## intermetallic RhNiTi2Al4 (space group No. 44)
r²SCAN results
ΔEf: -0.57 eV per atom

## intermetallic ScNi5 (space group No. 191)
r²SCAN results
remark: doubtful: it includes the strain energy of another functional's geometry
ΔEf: -0.27 eV per atom

## intermetallic ZrAuIn (space group No. 111)
SCAN results
remark: doubtful: it includes the strain energy of another functional's geometry
ΔEf: -0.56 eV per atom

## niobium zirconium tungsten carbide (NbZrW2C4) (space group No. 10)
PET-OMAD-S (machine-learned potential) results
ΔEf: -0.36 eV per atom